Simulation summary

Compound & System & Functional & Remark & Result \\
\hline
near-interface oxygen vacancy in a-SiO2/a-InGaZnO4 & 3.0 Å into the amorphous SiO2 from interface 2, at a site bonded to 2 Si & HISS & one site in one model; shallow levels aren't counted & stable charge across the gap of amorphous InGaZnO4 2 e \\
cyclo[CH(SiCl3)CHCHCHCH]* → cyclo[CH(SiCl2)CHCHCHCH]* + Cl* on Ni-terminated δ-Ni2Si(100) (axes b < a < c) & - & r2SCAN+rVV10//rev-vdW-DF2 & the same calculation in rev-vdW-DF2 missed its lab check; the barrier may be too low, as DFT didn't follow the whole path & activation barrier from the adsorbed reactant 1.44 eV; energy of the transition state relative to the gas-phase reactant -1.02 eV \\